DFT results

Task: estimate the r2SCAN + T-matrix and Boltzmann transport result for interstitial C in wurtzite AlN (P63mc) (charge +2, no free-carrier scattering, averaged over directions) (remark: this method missed its lab check on dopants that give free carriers; the defect's scattering is probably a little low).
Answer: threshold defect concentration (lowering the lattice thermal conductivity at 300 K by 10%) 2.4e+18 cm⁻³ and threshold defect concentration (lowering the lattice thermal conductivity at 300 K by 50%) 3.6e+19 cm⁻³

Q: What does r2SCAN on r2SCAN+rVV10 geometries give for an N atom (in H3NSi3; bonded to 3 Si, and to Ru of the surface) of reacted trisilylamine (split into H6NSi3 (on Ru) and 3 × H (on Ru)) on clean Ru(0001) (adsorbed at a surface density of 0.99 × 10¹⁴ per cm²) (remark: other products may be lower)?
A: The Bader charge of N (ground state) is -2.13 e, the Bader charge of N (with the core hole, counting its charge) is -1.70 e and the adsorbate's gain of Bader electrons with the core hole (which overstates the charge transfer) is 1.01.

Q: What does optB88-vdW//rev-vdW-DF2 give for SiH adsorbed on IrSi(011) with Si termination (axes b < a < c) (periodic surface cell of 1.57 square nanometres) (remark: not checked against measurements)?
A: The mean formation energy per adsorbate (0.6 per nm², against SiH4(g) and H2(g)) is -0.82 eV, the mean formation energy per adsorbate (2.5 per nm², against SiH4(g) and H2(g)) is -1.12 eV, the mean formation energy per adsorbate (5.7 per nm², against SiH4(g) and H2(g)) is -0.96 eV, the mean formation energy per adsorbate (6.4 per nm², against SiH4(g) and H2(g)) is -0.88 eV, the mean formation energy per adsorbate (7.6 per nm², against SiH4(g) and H2(g)) is -0.75 eV and the mean formation energy per adsorbate (12.7 per nm², against SiH4(g) and H2(g)) is -0.35 eV.

Q: What does RPBE give for a tin adatom on molybdenum (110) (remark: the same calculation in r2SCAN+rVV10 missed its lab check on barriers)?
A: The hopping diffusion barrier in the easiest direction is 0.375 eV.

Task: estimate the harmonic transition-state theory on rev-vdW-DF2 result for the bond scission of adsorbed CHCHCHCC that gives CHCHCC* and CH* on the Al-terminated (110) surface of Al<sub>3</sub>Ta (remark: this method missed its lab check on barriers).
Answer: log10 of the forward rate constant in s⁻¹ (200 °C) -4.3, log10 of the forward rate constant in s⁻¹ (300 °C) -1.3, log10 of the forward rate constant in s⁻¹ (400 °C) 0.8 and log10 of the backward rate constant in s⁻¹ (300 °C, per site at unit coverages) 1.8

Q: What does DFT (r2SCAN) give for an In atom (bonded to 6 O at 2.04 to 2.44 Å) in amorphous InGaZnO<sub>4</sub> with a low mass density of 5.24 g cm⁻³ (defect-free quenched configuration #4) (remark: such values missed their lab check, which had only other elements; a learned potential made the glass; the sign means little, as η is near 1)?
A: The quadrupole coupling C_Q of ¹¹⁵In is 336 MHz and the field-gradient asymmetry η is 0.91.

Task: estimate the hybrid DFT (HSE06) result for the point defect As<sub>Hf</sub> in monoclinic hafnium(IV) oxide (P2<sub>1</sub>/c) (total magnetization (μB): 1 for q = 0, 0 for q = -1) (remark: one charge is never the lowest (negative U)).
Answer: transition level above valence band (0/-1) 1.88 eV and transition level below conduction band (0/-1) 3.84 eV

Task: estimate the optB88-vdW//rev-vdW-DF2 result for surface decomposition of SiBrCH3* to SiCH3* + Br* on the Si termination of tetragonal-phase MoSi2(112) (remark: not checked against measurements; the surface itself rearranges).
Answer: reaction energy (each species adsorbed separately) -0.22 eV

Task: estimate the hybrid DFT (HSE06) result for the point defect Ta<sub>i</sub> in zinc monoselenide (remark: a lower state may be missing; this method missed its lab check on levels).
Answer: emission width at 300 K (electron capture at charge +3) 0.26 eV

Task: estimate the HSE06 + Boltzmann transport with a constant relaxation time result for Zr2Al3 (Fdd2) (r2SCAN structure, axes c < a < b) (remark: the same calculation in r2SCAN missed its lab check on Hall coefficients for a constant mean free path; so anisotropic that a polycrystal's value can lie far from the mean).
Answer: ordinary weak-field Hall coefficient at 295 K (negative if electron-like) (field along a) 3.53 ×10⁻¹⁰ m³/C, ordinary weak-field Hall coefficient at 295 K (negative if electron-like) (field along b) 3.00 ×10⁻¹⁰ m³/C, ordinary weak-field Hall coefficient at 295 K (negative if electron-like) (field along c) 5.28 ×10⁻¹⁰ m³/C and ordinary weak-field Hall coefficient at 295 K (negative if electron-like) (averaged over directions) 3.94 ×10⁻¹⁰ m³/C

Q: What does DD-RSH-CAM give for the point defect B<sub>Cd</sub> in wurtzite cadmium(II) selenide (remark: this method missed its lab check)?
A: The highest stable charge is 1 e and the lowest stable charge is 0.00 e.

Q: What does DD-r2SCAN give for the H<sub>i</sub>-Ca<sub>Ga</sub> associate in gallium mononitride (total magnetization (μB): 1 for q = +1, 0 for q = 0) (remark: such values missed their lab check)?
A: The effective phonon energy (charge +1, along the +1/0 configuration coordinate) is 32 meV, the relaxation energy (charge 0, from the geometry of charge +1) is 0.68 eV, the Huang Rhys factor (charge 0, from the geometry of charge +1) is 17, the effective phonon energy (charge 0, along the +1/0 configuration coordinate) is 35 meV and the emission width at 0 K (electron capture at charge +1) is 0.42 eV.

Task: estimate the ωB97M(2)//PBE0-D3(BJ) result for the gas-phase reaction Rh(EtCp)(cod) + H2 → RhH(cod) + EtCpH (cod: 1,5-cyclooctadiene) (remark: not checked against measurements; the saddle lies below the separated products; oxidative addition wasn't searched).
Answer: activation enthalpy at 298 K (one step, from separated reactants) 177.0 kJ/mol

Task: estimate the vdW-DF2 result for Co(CO)<sub>3</sub>(NO) on an initially clean (110) surface of NiAl (molecularly adsorbed at 1.08 per nm²).
Answer: shortest bond from adsorbate O to surface Al 1.81 Å

Task: estimate the LAK on r2SCAN geometries result for an In atom (neighbours O at 2.07, 2.07, 2.16, 2.19 and 2.37 Å; nearest metal In at 3.32 Å; 2.62 Å from the defect) at an O vacancy (charge +1; the missing O was bonded to 4 In; nearest metals In at 2.1 Å, In at 2.2 Å, In at 2.6 Å, In at 2.6 Å and In at 3.7 Å) in amorphous multicomponent oxide with In, Ga and Zn cations in a mole ratio of 3:1:1 (remark: not checked against measurements; a learned potential made the glass; the structure isn't a minimum in HSE06; it may ionize in a larger cell; the isotropic part lacks core polarization; this form is never the stable one in HSE06).
Answer: isotropic ¹¹⁵In hyperfine coupling 95.0 MHz, principal ¹¹⁵In hyperfine value (smallest in size) 92.0 MHz, principal ¹¹⁵In hyperfine value (middle in size) 94.0 MHz and principal ¹¹⁵In hyperfine value (largest in size) 99.0 MHz

Q: What does a collision-limit estimate on CCSD(T)//PBE0-D3(BJ) give for the gas-phase reaction IrCp(CO)(CNMe) → IrCp(CNMe) + CO (CNMe: methyl isocyanide) (remark: not checked against measurements; a ground state's spin is unsure)?
A: The log10 of an upper bound on the high-pressure rate constant in s⁻¹ (200 °C) is -12.6, the log10 of an upper bound on the high-pressure rate constant in s⁻¹ (300 °C) is -7.1 and the log10 of an upper bound on the high-pressure rate constant in s⁻¹ (400 °C) is -3.2.

Task: estimate the RPBE + harmonic transition-state theory on rescaled rev-vdW-DF2 geometries and vibrations result for the outward C diffusion step at the NiSi(111) surface terminated by Ni and Si (axes b < a < c, 1.3 C atoms/nm², from its most stable site up to 2.15 Å deep to that on the surface) (remark: not checked against measurements; a host atom moved far off its site; the saddle leads to a state with a displaced host atom).
Answer: log10 of the rate constant in s⁻¹ (200 °C) 5.5, log10 of the rate constant in s⁻¹ (300 °C) 6.8 and log10 of the rate constant in s⁻¹ (400 °C) 7.7

Task: estimate the r2SCAN+rVV10 result for one Kr atom on free-standing pristine hexagonal bilayer SiO2 (at the transition state for passing through).
Answer: deformation energy of the sheet 0.35 eV and net spin moment 0.00 μB

Task: estimate the ωB97M-V//ωB97X-D3(BJ) result for the gas-phase DEA pathway from Co(SiH<sub>3</sub>)(CO)<sub>2</sub> to the fragment anion SiH<sub>3</sub>⁻ and its neutral counterpart Co(CO)<sub>2</sub> (remark: not checked against measurements; the double hybrid and the other functionals disagree; a ground state's spin is unsure).
Answer: thermochemical threshold energy at 0 K 0.54 eV

Q: What does transition-state theory on RPBE//r2SCAN+rVV10 give for the etch step (*Si)SiF3 + HF(g) + H2O(g) → *SiH + H2O(g) + SiF4(g) (HF breaking the last Si-Si back bond, with H2O as the proton's relay; once the site has reacted with 2 HF) on Si<sub>0.5</sub>Ge<sub>0.5</sub>(100)-(2×1) with its dimer atoms each bearing one H (one Si at the site starts with bonds of 1.58, 1.59 and 1.59 Å to F and 2.33 Å to another Si, simulation cell of 1.22 nm²) (remark: r2SCAN+rVV10 missed its lab check on barriers; one random arrangement of the alloy)?
A: The log10 of the rate constant of crossing the barrier in s⁻¹ (from the adsorbed state, 25 °C) is -15.9.

Task: estimate the r2SCAN+rVV10 result for the reaction Ru(tmm)(CO)3 → Ru(tmm)(CO)2* + CO* (Ru(tmm)(CO)3 = tricarbonyl(trimethylenemethane)ruthenium) at a full inhibitor layer of butylphosphonic acid (bound by BuPO3H2 → PC4H10O3* + ½ H2; 5.4 per nm²) on clean Cu(111) (1.48 nm² periodic slab model) (remark: not checked against measurements; a product has no bond to the surface, and might desorb; a surface atom is drawn up, over an unknown barrier; the inhibitors move aside, over an unknown barrier).
Answer: reaction energy (from the separated reactants to the adsorbed products) 2.43 eV

Q: What does r2SCAN+rVV10 give for a T-phase (P42/nmc) Hf<sub>0.5</sub>Zr<sub>0.5</sub>O<sub>2</sub> (112) film with 8 layers of metal ions and vacuum on both sides (indexed on a 3.6 × 3.6 × 5.2 Å cell, Hf and Zr in alternate planes, with 1 × (3 O replaced by 2 N) on each face per 37 Å² cell) (remark: not checked against measurements; it may have no barrier to the lower form; only metastable)?
A: The mean bond length of N bound to 3 cations (at the face with the lower vacuum level) is 2.13 Å, the mean Bader charge of N bound to 3 cations (at the face with the lower vacuum level) is -1.75 e, the mean bond length of O bound to 3 cations (at the face with the lower vacuum level) is 2.11 Å, the mean Bader charge of O bound to 3 cations (at the face with the lower vacuum level) is -1.32 e, the mean bond length of O bound to 4 cations (at the face with the lower vacuum level) is 2.25 Å and the mean Bader charge of O bound to 4 cations (at the face with the lower vacuum level) is -1.35 e.

Q: What does ωB97X-D3(BJ) give for gaseous ZrF4(OH2) (name: aquatetrafluorozirconium)?
A: The Hirshfeld charge on the Zr atom is 0.91 e, the least positive Hirshfeld charge on one F atom is -0.29 e, the most positive Hirshfeld charge on one F atom is -0.28 e and the Hirshfeld charge on the aqua ligand is 0.23 e.

Task: estimate the rev-vdW-DF2 result for atomic Cl adsorbed on bare Ta(110) (coverage 0.81 per nm²).
Answer: shortest bond from adsorbate Cl to surface Ta 2.55 Å